DFT results

F-43m GaAs(110) on F-43m SiGe(110) was studied in r2SCAN+rVV10, where its work of interfacial separation equals 2.37 J m⁻², its minimum distance across the interface d_min equals 2.38 Å and its interface dipole potential step ΔV equals -0.253 eV. an AlGaAs2(100) [zincblende (110)]/Si(100) stack was studied in r2SCAN+rVV10, where its minimum distance across the interface d_min equals 2.31 Å. SrMg2As2(0001) with a RuAl(110) overlayer, coincidence cell 3 was studied in r2SCAN+rVV10 with HSE06 band edges (remark: this method failed a lab check: a barrier's change between two metals on one substrate), where its electron Schottky barrier equals 0.632 eV and its hole Schottky barrier equals 1.23 eV. Within r2SCAN meta-GGA, Cd2Sn2As3N (C2) is found to have a compression modulus of 66 GPa. Within r2SCAN+rVV10, an Al(111)/RbDyO2(10-14) stack, coincidence cell 3 (remark: this method failed a lab check: work of separation) is found to have a work of interfacial separation of 0.934 J m⁻². Within r2SCAN+rVV10 with HSE06 band edges, BiClTe on MoS2 is found to have a conduction band discontinuity ΔEc (positive if higher in the top layer) of -0.293 eV. Ru(0001) on VN(001) (rock salt structure) was studied in r2SCAN+rVV10, where its work of separation (WoS) equals 2.65 J m⁻², its work of adhesion (capped at twice the metal surface energy) equals 2.65 J m⁻², its Young's contact angle equals 100 ° and its interfacial separation equals 2.04 Å. Within r2SCAN+rVV10 with HSE06 band edges, a film of Ge2As2Te5(0001) on SrO(100) is found to have a valence band discontinuity ΔEv (positive if higher in the film) of 0.714 eV and a conduction band discontinuity ΔEc (positive if higher in the film) of -3.61 eV. Cmcm YSi(010) on Cmc21 Sr2Nb2O7(010) was studied in r2SCAN+rVV10 (remark: this method failed a lab check: work of separation), where its work of interfacial separation equals 1.76 J m⁻². Within r2SCAN+rVV10, an YAg(111)/Bi2GeTe4(0001) stack is found to have a minimum distance across the interface d_min of 2.98 Å and an interface dipole potential step ΔV of -2.12 eV. Within HSE06 with spin–orbit coupling, AlAs/Cd0.3125Zn0.6875S on GaAs(110) (remark: this method failed a lab check: barrier for electrons) is found to have a conduction band discontinuity ΔEc (positive if higher in the second layer) of -0.475 eV. Within r2SCAN+rVV10 with HSE06 band edges, Fm-3m MgO(100) on P42/mnm SnO2(110) is found to have a valence band discontinuity ΔEv (positive if higher in the film) of 0.921 eV and a conduction band discontinuity ΔEc (positive if higher in the film) of 4.76 eV. Within r2SCAN+rVV10, a MgTiO3(01-12)/OsAs2(010) stack is found to have a work of interfacial separation of 0.468 J m⁻², a minimum distance across the interface d_min of 1.86 Å and an interface dipole potential step ΔV of -0.965 eV. melilite-type Ba2MgGe2O7 was studied in r2SCAN meta-GGA, where its theoretical density equals 4.72 g/cm3, its energy relative to the most stable decomposition products equals -17 meV atom⁻¹ and its crystal binding energy relative to isolated atoms equals 5.39 eV per atom. a PtIn2(111)/InSe(0001) [P6_3/mmc] stack was studied in r2SCAN+rVV10, where its minimum distance across the interface d_min equals 3.01 Å and its interface dipole potential step ΔV equals -0.145 eV. β-Ga2O3/β-Al0.75In0.5Ga0.75O3 on β-In0.25Ga1.75O3(010) was studied in a dielectric-dependent hybrid with spin–orbit coupling (remark: this method failed a lab check: barrier for holes), where its valence band discontinuity ΔEv (positive if higher in the first layer) equals 0.0178 eV. a bilayer with PtSe2 on top of PtS2 was studied in r2SCAN+rVV10, where its Eb equals 14.8 meV/Å^2, its interlayer spacing equals 3.37 Å and its potential step due to the interface dipole equals -0.0583 eV. Within r2SCAN+rVV10 with HSE06 band edges, SiS2(100) with a Mo2GaC(0001) overlayer (remark: this method failed a lab check: a barrier's change between two metals on one substrate) is found to have an electron Schottky barrier of 2.29 eV and a hole Schottky barrier of 1.59 eV. Within r2SCAN meta-GGA, Ni3FeSe4 (P-43m) is found to have a largest atomic magnetic moment of 2.70 μB, a saturation magnetic polarisation Js of 0.008 T, an abs(P(EF)) of 75 % and an E(lowest non-FM order) − E(FM) of 10 meV per magnetic atom. Within r2SCAN+rVV10, an YNi2(110)/CaCl2(110) stack is found to have a minimum distance across the interface d_min of 2.69 Å and an interface dipole potential step ΔV of -0.249 eV. Within HSE06 with spin–orbit coupling, Ga0.1875Al0.8125As/Ga0.4375In0.5625P on GaAs(001) is found to have a conduction band discontinuity ΔEc (positive if higher in the second layer) of -0.117 eV, a valence band discontinuity ΔEv (positive if higher in the first layer) of -0.0155 eV, a calculated Eg(first layer) of 1.97 eV and a calculated Eg(second layer) of 1.84 eV. an AlN(11-20)/MgGeN2(010) stack was studied in r2SCAN+rVV10, where its work of interfacial separation equals 4.42 J m⁻², its minimum distance across the interface d_min equals 1.86 Å and its interface dipole potential step ΔV equals 0.322 eV. Al0.125Ga0.875N/Al0.6875Ga0.3125N on GaN(0001) was studied in HSE06 with spin–orbit coupling, where its conduction band discontinuity ΔEc (positive if higher in the second layer) equals 0.683 eV, its calculated Eg(first layer) equals 3.47 eV and its calculated Eg(second layer) equals 4.45 eV. Within r2SCAN+rVV10, an AuSn4(110)/Zr3GeO8(101) stack (remark: this method failed a lab check: work of separation) is found to have a work of interfacial separation of 0.824 J m⁻². a La2O2Se(01-11)/Sr2TiO4(001) stack was studied in r2SCAN+rVV10, where its work of interfacial separation equals 0.975 J m⁻², its minimum distance across the interface d_min equals 2.44 Å and its interface dipole potential step ΔV equals 1.43 eV. P-6m2 GaSe(0001) on P63/mmc MoSe2(0001) was studied in r2SCAN+rVV10, where its work of interfacial separation equals 0.255 J m⁻², its minimum distance across the interface d_min equals 3.66 Å and its interface dipole potential step ΔV equals -0.0339 eV. a NiSi2(111)/Er2O2Se(0001) stack, coincidence cell 2 was studied in r2SCAN+rVV10 (remark: this method failed a lab check: work of separation), where its work of interfacial separation equals 1.01 J m⁻². Within r2SCAN+rVV10, a TaS2(0001)/BaSnO3(100) stack (remark: this method failed a lab check: work of separation) is found to have a work of interfacial separation of 0.570 J m⁻². Within r2SCAN+rVV10 with HSE06 band edges, GaPO4(0001) with a NdHg(111) overlayer (remark: this method failed a lab check: a barrier's change between two metals on one substrate; 4f levels left out) is found to have an electron Schottky barrier of 1.61 eV and a hole Schottky barrier of 5.10 eV. Within r2SCAN meta-GGA, tetragonal MoGe2 is found to have a shear modulus μ of 151 GPa and a Young's modulus E of 353 GPa. Within HSE06 with spin–orbit coupling, Ge/Hg0.125Zn0.875S0.3125Se0.6875 on GaAs(110) is found to have a valence band discontinuity ΔEv (positive if higher in the first layer) of 1.49 eV, a calculated Eg(first layer) of 0.711 eV and a calculated Eg(second layer) of 2.02 eV. Within r2SCAN+rVV10, SrAl2O4 (P21) is found to have a shear modulus μ of 49 GPa and a Young's modulus E of 124 GPa.